Computed values

| crystal | symmetry | theory | calculated smallest direct gap [eV] |
|---|---|---|---|
| BeK2O2 | I4/mmm | GW (G0W0@HSE06) | 5.618 |